r2SCAN on r2SCAN+rVV10 geometries run on pristine TiN(100), O atom (bonded to Ti of the surface) of adsorbed atomic O, coverage 0.86 per nm² (remark: a bond of the surface opens) finished: Bader charge of O (ground state) = -0.96 e, Bader charge of O (with the core hole, counting its charge) = -0.64 e, adsorbate's gain of Bader electrons with the core hole (which overstates the charge transfer) = 0.67
r2SCAN+rVV10//rev-vdW-DF2 run on CH3NH adsorbed at the Al-terminated γ-TiAl(110) surface (remark: the same calculation in rev-vdW-DF2 missed its lab check; the slab's lower magnetic state isn't used) finished: formation energy (against CH4(g), NH3(g) and H2(g)) = 0.03 eV
scalar-relativistic MP2 run on free pair of neutral potassium and cobalt atoms, lowest electronic state found, head-on collision, by centre-of-mass energy (remark: not checked against measurements; far from CCSD(T), as second order isn't enough) finished: distance of closest approach (at 3 eV) = 1.618 Å, distance of closest approach (at 10 eV) = 1.327 Å, distance of closest approach (at 30 eV) = 1.136 Å
r2SCAN run on non-crystalline In–Ga–Zn oxide with [In]:[Ga]:[Zn] = 10:1:1, O atom (bonded to 4 In; 2.77 Å from the defect) at an O vacancy holding one H (charge -1; as H on metal; the missing O was bonded to 3 In; nearest metals Ga at 1.6 Å, In at 2.1 Å, In at 2.1 Å, In at 2.2 Å and In at 3.9 Å) (remark: not checked against measurements; a learned potential made the glass; it may ionize in a larger cell; metals trap two of the electrons, and in HSE06 such forms are almost never as stable as charge +1; without the cell's charged background, about 0.2 eV higher per unit of positive charge; with the core hole its sign may differ) finished: initial-state O 1s binding-energy shift (relative to its element's mean in the defect-free film) = 0.07 eV, initial-state O 1s binding-energy shift (relative to the same atom without the defect) = -0.19 eV
ωB97X-D3(BJ) run on gaseous YBr2(NH2), name: amidodibromoyttrium finished: Y-Br distance (center to ligand) = 2.605 Å, Y-N distance = 2.101 Å, Br-Y-Br angle = 128 degrees, Br-Y-N angle = 116 degrees
rev-vdW-DF2 run on surface step CH3C(C)CHC(C)CH* + O* → CH3C(C)CHC(C)C* + OH* on the (0001) face of ruthenium (remark: this method missed its lab check) finished: activation barrier from the separately adsorbed reactants = 1.74 eV
RPBE//rev-vdW-DF2 run on reaction AlH(iPr-amd)* → Al(iPr-amd)* + H* on Cu(111), iPr-amd: N,N'-diisopropylacetamidinate (remark: this method puts whole depositions too far uphill) finished: reaction energy (each species adsorbed separately) = -0.09 eV
r2SCAN-D4//PBE0-D3(BJ) run on gas-phase reaction YCp3 → YCp2 + Cp (remark: not checked against measurements) finished: bond dissociation enthalpy at 298 K = 382.6 kJ/mol
HSE06 (relaxed in HSE06) run on F_O in amorphous In-Ga-Zn-O (In:Ga:Zn = 5:1:3), at an O site originally bonded to Ga at 1.88 Å, In at 2.16 Å, In at 2.18 Å, In at 2.23 Å, Fermi level at the conduction band minimum, against ½F2 and ½O2 (remark: a learned potential made the glass; not checked against measurements; one site in one model; includes a lasting rearrangement of the glass) finished: formation energy (charge -1) = 0.53 eV
HISS run on doubly H-occupied O vacancy in amorphous gallium zinc oxide (Ga/Zn = 1/1) (remark: a learned potential made the glass; not checked against measurements) finished: standard deviation over sites of the lowest single-hop barrier (charge 0, H moves among the metals) = 0.66 eV, standard deviation over sites of the lowest single-hop barrier (charge 0, from two H on metals to H2) = 0.36 eV, standard deviation over sites of the lowest single-hop barrier (charge 0, from two H on metals to one H on metal and a hydroxyl) = 0.25 eV
ωB97M-V//ωB97X-D3(BJ) run on dissociative electron capture by NbO(OH)3 in the gas phase giving NbO(OH)2 + OH⁻ (remark: not checked against measurements) finished: thermochemical threshold energy at 0 K = 3.36 eV
r2SCAN run on oxygen vacancy near the a-Al2O3/β-Ga2O3(-201) interface, 1.1 Å into the amorphous Al2O3 from interface 1, total charge +2, reaction: H in the O vacancy + H on a nearby anion → the vacancy + H2 (remark: one path at one site in one model; the reactants have a lower arrangement; not checked against measurements) finished: forward barrier = 0.41 eV